Relaxed structures from a DFT study of interstitial Li at the Lomer edge dislocation in C (Fd-3m)

They can include metastable forms and reference structures, such as a clean host or a free molecule. Learned potentials proposed many of the starting structures, and made any amorphous part.

The defect in the dipole's cell (C560Li, charge +3), relaxed in r2SCAN:
561
Lattice="12.608 -12.6352 -1.2587 12.6073 12.6352 1.2585 0 0 10.0687" pbc="T T T"
C 12.612 -11.266 -0.002
C 13.983 -10.375 -0.001
C 11.476 -10.325 -0.002
C 12.913 -7.66 -0.002
C 15.447 -7.685 -0.002
C 7.977 -7.557 -0.002
C 10.441 -7.622 -0.002
C 11.691 -6.752 -0.001
C 14.193 -6.767 -0.001
C 16.753 -6.781 -0.001
C 6.724 -6.727 0
C 9.227 -6.733 0
C 5.478 -4.229 -0.001
C 7.961 -4.229 -0.002
C 10.398 -4.129 -0.002
C 12.865 -4.066 -0.002
C 15.408 -4.032 -0.003
C 18.01 -3.981 -0.003
C 20.648 -3.981 -0.003
C 6.722 -3.433 0
C 4.306 -3.304 0.001
C 9.137 -3.303 0
C 11.559 -3.186 0
C 14.061 -3.144 -0.001
C 16.64 -3.088 -0.004
C 22.019 -3.089 -0.004
C 19.329 -3.025 -0.007
C 5.92 -0.848 0
C 7.519 -0.848 -0.001
C 0.985 -0.468 -0.001
C 3.495 -0.544 0
C 9.945 -0.544 -0.001
C 12.457 -0.468 -0.001
C 14.985 -0.416 -0.002
C 23.673 -0.417 -0.003
C 17.565 -0.296 -0.013
C 21.094 -0.296 -0.014
C 12.472 -12.154 1.258
C 14.068 -9.48 1.257
C 11.565 -9.433 1.257
C 12.871 -8.556 1.257
C 15.414 -8.598 1.258
C 10.405 -8.491 1.258
C 6.72 -5.894 1.257
C 9.224 -5.887 1.256
C 11.689 -5.869 1.257
C 14.191 -5.859 1.257
C 16.751 -5.853 1.258
C 19.329 -5.85 1.258
C 5.468 -5.063 1.259
C 7.978 -5.063 1.259
C 10.44 -4.998 1.258
C 12.911 -4.962 1.258
C 15.445 -4.944 1.258
C 18.031 -4.91 1.258
C 6.719 -2.625 1.258
C 4.374 -2.437 1.259
C 9.065 -2.437 1.257
C 11.463 -2.294 1.257
C 13.966 -2.249 1.257
C 16.546 -2.187 1.258
C 19.328 -2.178 1.258
C 22.113 -2.188 1.257
C 5.634 -1.676 1.259
C 7.807 -1.675 1.259
C 3.313 -1.433 1.259
C 10.129 -1.432 1.259
C 12.6 -1.355 1.259
C 15.119 -1.302 1.259
C 23.54 -1.302 1.258
C 17.674 -1.182 1.258
C 20.987 -1.182 1.258
Li 19.331 -0.295 1.257
C 5.167 1.19 1.258
C 8.273 1.189 1.258
C 2.535 1.314 1.258
C 10.905 1.312 1.258
C 13.438 1.368 1.258
C 15.91 1.449 1.258
C 22.749 1.45 1.257
C 18.235 1.701 1.258
C 20.424 1.701 1.257
C 6.722 2.075 1.258
C 3.976 2.187 1.258
C 9.467 2.186 1.259
C 12.068 2.259 1.26
C 14.576 2.31 1.26
C 16.974 2.457 1.259
C 21.686 2.457 1.257
C 19.33 2.643 1.258
C 5.427 4.906 1.257
C 8.015 4.906 1.258
C 10.602 4.949 1.258
C 13.137 4.973 1.258
C 15.609 5.012 1.258
C 18.073 5.077 1.257
C 6.721 5.847 1.258
C 9.298 5.854 1.258
C 11.858 5.867 1.259
C 14.361 5.882 1.26
C 16.826 5.902 1.259
C 15.649 8.505 1.258
C 10.642 8.602 1.257
C 13.184 8.567 1.258
C 14.491 9.447 1.259
C 11.99 9.49 1.258
C 12.611 -11.266 2.516
C 13.983 -10.375 2.516
C 11.475 -10.326 2.517
C 12.913 -7.66 2.516
C 15.447 -7.685 2.516
C 7.977 -7.558 2.516
C 10.441 -7.622 2.516
C 11.691 -6.752 2.517
C 14.193 -6.767 2.517
C 16.753 -6.781 2.517
C 6.724 -6.727 2.518
C 9.227 -6.733 2.517
C 5.478 -4.229 2.516
C 7.961 -4.229 2.515
C 10.398 -4.129 2.515
C 12.865 -4.066 2.516
C 15.408 -4.032 2.517
C 18.01 -3.981 2.519
C 20.648 -3.981 2.519
C 6.722 -3.433 2.518
C 4.306 -3.304 2.518
C 9.137 -3.302 2.518
C 11.559 -3.186 2.517
C 14.061 -3.144 2.518
C 16.64 -3.088 2.52
C 22.019 -3.089 2.52
C 19.329 -3.025 2.523
C 5.92 -0.848 2.517
C 7.519 -0.848 2.517
C 0.985 -0.468 2.517
C 3.495 -0.544 2.517
C 9.945 -0.544 2.516
C 12.457 -0.468 2.517
C 14.985 -0.416 2.518
C 23.673 -0.416 2.517
C 17.565 -0.296 2.529
C 21.094 -0.296 2.528
C 4.999 0.312 2.517
C 8.444 0.311 2.518
C 2.394 0.428 2.517
C 11.05 0.428 2.518
C 13.58 0.482 2.519
C 16.082 0.564 2.52
C 22.578 0.564 2.518
C 18.5 0.879 2.535
C 20.16 0.879 2.534
C 6.721 2.999 2.516
C 4.042 3.091 2.516
C 9.399 3.09 2.517
C 11.981 3.153 2.517
C 14.485 3.2 2.518
C 16.911 3.319 2.518
C 21.748 3.32 2.517
C 19.329 3.448 2.518
C 5.41 3.972 2.517
C 8.033 3.972 2.517
C 10.637 4.036 2.518
C 13.181 4.078 2.519
C 15.648 4.144 2.519
C 18.088 4.244 2.518
C 20.573 4.244 2.517
C 16.823 6.747 2.517
C 9.299 6.781 2.516
C 11.858 6.775 2.517
C 14.359 6.764 2.517
C 15.612 7.636 2.518
C 8.019 7.725 2.517
C 10.606 7.691 2.517
C 13.14 7.671 2.518
C 14.585 10.34 2.517
C 12.083 10.385 2.517
C 13.451 11.279 2.517
C 12.468 -12.155 3.775
C 14.068 -9.48 3.774
C 11.564 -9.434 3.775
C 12.871 -8.557 3.775
C 15.414 -8.598 3.775
C 10.404 -8.492 3.775
C 6.72 -5.894 3.774
C 9.225 -5.887 3.774
C 11.689 -5.869 3.774
C 14.191 -5.859 3.775
C 16.751 -5.852 3.776
C 19.329 -5.848 3.775
C 5.468 -5.063 3.777
C 7.978 -5.062 3.776
C 10.44 -4.998 3.776
C 12.911 -4.962 3.776
C 15.445 -4.943 3.776
C 18.031 -4.907 3.777
C 6.719 -2.625 3.775
C 4.374 -2.437 3.776
C 9.066 -2.437 3.774
C 11.465 -2.294 3.774
C 13.974 -2.249 3.775
C 16.574 -2.181 3.777
C 22.084 -2.182 3.777
C 19.329 -2.075 3.769
C 5.634 -1.676 3.776
C 7.807 -1.675 3.776
C 3.312 -1.433 3.776
C 10.13 -1.432 3.776
C 12.603 -1.355 3.777
C 15.134 -1.302 3.777
C 23.525 -1.303 3.776
C 17.76 -1.182 3.778
C 20.899 -1.183 3.777
C 5.167 1.19 3.775
C 8.273 1.189 3.775
C 2.535 1.314 3.775
C 10.906 1.312 3.775
C 13.439 1.368 3.776
C 15.912 1.448 3.779
C 22.747 1.448 3.777
C 18.239 1.692 3.785
C 20.42 1.693 3.784
C 6.722 2.075 3.776
C 3.976 2.187 3.775
C 9.467 2.186 3.777
C 12.069 2.259 3.777
C 14.578 2.309 3.778
C 16.978 2.453 3.779
C 21.683 2.453 3.777
C 19.33 2.64 3.778
C 5.427 4.906 3.775
C 8.015 4.906 3.775
C 10.602 4.949 3.776
C 13.137 4.973 3.776
C 15.609 5.012 3.776
C 18.073 5.077 3.775
C 6.721 5.847 3.776
C 9.298 5.854 3.776
C 11.858 5.867 3.777
C 14.361 5.882 3.777
C 16.827 5.902 3.777
C 15.649 8.505 3.776
C 10.642 8.602 3.777
C 13.184 8.568 3.776
C 14.491 9.447 3.776
C 11.99 9.49 3.776
C 12.609 -11.267 5.033
C 13.982 -10.376 5.033
C 11.473 -10.328 5.033
C 12.913 -7.66 5.033
C 15.448 -7.685 5.033
C 7.977 -7.558 5.032
C 10.441 -7.622 5.032
C 11.691 -6.752 5.034
C 14.193 -6.766 5.034
C 16.753 -6.78 5.034
C 6.724 -6.727 5.035
C 9.227 -6.733 5.034
C 5.477 -4.228 5.034
C 7.961 -4.229 5.033
C 10.399 -4.129 5.032
C 12.866 -4.066 5.033
C 15.411 -4.029 5.034
C 18.015 -3.968 5.033
C 20.643 -3.968 5.033
C 6.722 -3.433 5.035
C 4.306 -3.304 5.035
C 9.137 -3.302 5.035
C 11.561 -3.186 5.035
C 14.064 -3.143 5.035
C 16.647 -3.085 5.035
C 22.012 -3.085 5.035
C 19.329 -2.994 5.033
C 5.92 -0.848 5.035
C 7.52 -0.848 5.034
C 0.982 -0.469 5.034
C 3.494 -0.544 5.034
C 9.946 -0.544 5.033
C 12.459 -0.468 5.034
C 14.993 -0.417 5.034
C 23.664 -0.418 5.034
C 17.601 -0.303 5.035
C 21.057 -0.303 5.035
C 4.998 0.312 5.035
C 8.444 0.311 5.035
C 2.393 0.428 5.034
C 11.051 0.428 5.035
C 13.584 0.48 5.036
C 16.097 0.556 5.036
C 22.563 0.556 5.034
C 18.528 0.856 5.036
C 20.132 0.856 5.036
C 6.721 2.999 5.034
C 4.042 3.092 5.034
C 9.399 3.091 5.034
C 11.981 3.153 5.034
C 14.486 3.2 5.035
C 16.911 3.317 5.035
C 21.747 3.318 5.034
C 19.329 3.447 5.035
C 5.41 3.973 5.034
C 8.033 3.973 5.035
C 10.637 4.036 5.035
C 13.181 4.077 5.036
C 15.649 4.143 5.036
C 18.088 4.243 5.035
C 20.573 4.242 5.035
C 16.823 6.748 5.034
C 9.298 6.782 5.035
C 11.858 6.775 5.035
C 14.359 6.764 5.035
C 15.612 7.636 5.035
C 8.019 7.728 5.036
C 10.605 7.691 5.036
C 13.14 7.671 5.035
C 14.583 10.34 5.035
C 12.075 10.386 5.034
C 13.448 11.279 5.034
C 12.468 -12.155 6.291
C 14.068 -9.48 6.291
C 11.564 -9.434 6.29
C 12.871 -8.557 6.291
C 15.414 -8.598 6.292
C 10.404 -8.492 6.291
C 6.72 -5.894 6.291
C 9.225 -5.887 6.29
C 11.69 -5.869 6.291
C 14.192 -5.858 6.291
C 16.753 -5.85 6.292
C 19.329 -5.845 6.292
C 5.468 -5.063 6.293
C 7.978 -5.062 6.293
C 10.44 -4.998 6.293
C 12.912 -4.962 6.292
C 15.447 -4.942 6.292
C 18.035 -4.901 6.292
C 6.719 -2.625 6.292
C 4.373 -2.437 6.293
C 9.066 -2.437 6.291
C 11.466 -2.294 6.291
C 13.976 -2.248 6.292
C 16.58 -2.179 6.292
C 22.078 -2.179 6.292
C 19.329 -2.068 6.292
C 5.634 -1.676 6.293
C 7.807 -1.675 6.293
C 3.312 -1.433 6.293
C 10.13 -1.432 6.293
C 12.605 -1.355 6.293
C 15.138 -1.302 6.293
C 23.521 -1.303 6.292
C 17.772 -1.183 6.292
C 20.887 -1.183 6.292
C 5.167 1.19 6.292
C 8.273 1.189 6.292
C 2.534 1.313 6.292
C 10.906 1.312 6.292
C 13.441 1.367 6.293
C 15.916 1.444 6.292
C 22.743 1.445 6.291
C 18.242 1.686 6.292
C 20.418 1.686 6.291
C 6.722 2.075 6.293
C 3.976 2.187 6.293
C 9.467 2.186 6.294
C 12.07 2.259 6.294
C 14.58 2.307 6.294
C 16.981 2.449 6.293
C 21.679 2.449 6.291
C 19.33 2.635 6.292
C 5.427 4.907 6.292
C 8.015 4.907 6.292
C 10.602 4.949 6.293
C 13.137 4.973 6.293
C 15.609 5.012 6.293
C 18.073 5.077 6.292
C 6.721 5.849 6.293
C 9.298 5.855 6.294
C 11.858 5.867 6.294
C 14.361 5.882 6.294
C 16.827 5.902 6.294
C 15.648 8.506 6.293
C 10.639 8.605 6.293
C 13.182 8.568 6.293
C 14.49 9.447 6.293
C 11.986 9.49 6.293
C 12.611 -11.266 7.549
C 13.983 -10.375 7.55
C 11.475 -10.326 7.548
C 12.913 -7.66 7.549
C 15.448 -7.685 7.55
C 7.977 -7.557 7.549
C 10.441 -7.622 7.548
C 7.961 -4.229 7.55
C 10.399 -4.129 7.549
C 12.866 -4.066 7.55
C 15.411 -4.029 7.55
C 22.012 -3.085 7.55
C 14.993 -0.417 7.55
C 23.664 -0.418 7.549
C 17.602 -0.303 7.549
C 21.057 -0.304 7.548
C 22.564 0.556 7.549
C 18.528 0.856 7.548
C 20.132 0.856 7.548
C 16.911 3.317 7.549
C 21.747 3.318 7.548
C 19.329 3.447 7.548
C 11.691 -6.752 7.55
C 14.193 -6.766 7.55
C 16.753 -6.78 7.55
C 6.724 -6.727 7.551
C 9.227 -6.733 7.551
C 5.478 -4.229 7.551
C 18.015 -3.968 7.551
C 20.643 -3.968 7.551
C 6.722 -3.433 7.552
C 4.306 -3.304 7.552
C 9.137 -3.302 7.552
C 11.561 -3.186 7.551
C 14.064 -3.143 7.551
C 16.647 -3.085 7.55
C 19.329 -2.994 7.552
C 5.92 -0.848 7.552
C 7.52 -0.848 7.551
C 0.982 -0.469 7.551
C 3.494 -0.544 7.551
C 9.946 -0.544 7.55
C 12.459 -0.468 7.55
C 4.998 0.312 7.552
C 8.444 0.311 7.552
C 2.393 0.428 7.551
C 11.051 0.428 7.552
C 13.584 0.48 7.552
C 16.097 0.556 7.551
C 6.721 2.999 7.551
C 4.042 3.092 7.55
C 9.399 3.091 7.551
C 11.982 3.153 7.551
C 14.486 3.2 7.551
C 5.41 3.973 7.551
C 8.033 3.973 7.551
C 10.637 4.036 7.552
C 13.181 4.077 7.552
C 15.649 4.143 7.552
C 18.088 4.243 7.551
C 20.573 4.242 7.55
C 16.823 6.748 7.551
C 9.297 6.785 7.551
C 11.858 6.775 7.551
C 14.359 6.764 7.551
C 15.611 7.636 7.552
C 8.016 7.734 7.551
C 10.604 7.692 7.552
C 13.139 7.672 7.552
C 14.582 10.34 7.552
C 12.073 10.386 7.551
C 13.446 11.279 7.551
C 12.472 -12.154 8.808
C 14.068 -9.48 8.808
C 11.565 -9.433 8.807
C 12.871 -8.556 8.808
C 15.414 -8.598 8.809
C 10.405 -8.491 8.808
C 6.72 -5.894 8.808
C 9.225 -5.887 8.808
C 11.689 -5.869 8.808
C 14.191 -5.859 8.808
C 16.751 -5.852 8.808
C 19.329 -5.848 8.809
C 5.468 -5.063 8.811
C 7.978 -5.063 8.81
C 10.44 -4.998 8.81
C 12.911 -4.962 8.809
C 15.445 -4.943 8.808
C 18.031 -4.907 8.807
C 6.719 -2.625 8.809
C 4.373 -2.437 8.81
C 9.066 -2.437 8.808
C 11.465 -2.294 8.808
C 13.974 -2.249 8.808
C 16.574 -2.181 8.807
C 22.084 -2.182 8.807
C 19.329 -2.075 8.815
C 5.634 -1.676 8.81
C 7.807 -1.675 8.811
C 3.312 -1.433 8.81
C 10.13 -1.432 8.81
C 12.603 -1.355 8.81
C 15.134 -1.302 8.809
C 23.526 -1.303 8.808
C 17.76 -1.183 8.807
C 20.899 -1.183 8.806
C 5.167 1.19 8.809
C 8.273 1.189 8.809
C 2.535 1.314 8.809
C 10.906 1.312 8.809
C 13.439 1.368 8.809
C 15.912 1.447 8.806
C 22.747 1.448 8.805
C 18.239 1.692 8.799
C 20.421 1.693 8.798
C 6.722 2.075 8.81
C 3.976 2.187 8.809
C 9.467 2.186 8.811
C 12.069 2.259 8.811
C 14.578 2.309 8.81
C 16.978 2.453 8.807
C 21.683 2.453 8.805
C 19.33 2.64 8.806
C 5.427 4.907 8.809
C 8.015 4.907 8.809
C 10.602 4.949 8.809
C 13.137 4.973 8.81
C 15.609 5.012 8.809
C 18.073 5.077 8.808
C 6.721 5.849 8.809
C 9.298 5.855 8.809
C 11.858 5.867 8.81
C 14.361 5.882 8.811
C 16.827 5.902 8.81
C 15.648 8.506 8.81
C 10.639 8.605 8.809
C 13.182 8.568 8.81
C 14.49 9.447 8.81
C 11.986 9.49 8.81
C 18.499 0.879 10.05
C 20.16 0.879 10.049
C 4.999 0.312 10.069
C 8.444 0.311 10.069
C 2.394 0.428 10.068
C 11.05 0.428 10.069
C 13.581 0.482 10.069
C 16.082 0.564 10.066
C 22.578 0.564 10.064
C 6.721 2.999 10.068
C 4.043 3.092 10.067
C 9.399 3.091 10.068
C 11.981 3.153 10.068
C 14.485 3.2 10.068
C 16.911 3.319 10.066
C 21.748 3.32 10.065
C 19.329 3.448 10.065
C 5.41 3.973 10.068
C 8.033 3.973 10.068
C 10.637 4.037 10.069
C 13.181 4.078 10.07
C 15.648 4.144 10.069
C 18.088 4.244 10.068
C 20.573 4.243 10.067
C 16.823 6.747 10.068
C 9.298 6.782 10.067
C 11.858 6.775 10.068
C 14.359 6.764 10.068
C 15.612 7.636 10.069
C 8.019 7.728 10.066
C 10.606 7.691 10.068
C 13.14 7.671 10.069
C 14.583 10.34 10.068
C 12.075 10.386 10.067
C 13.448 11.279 10.068
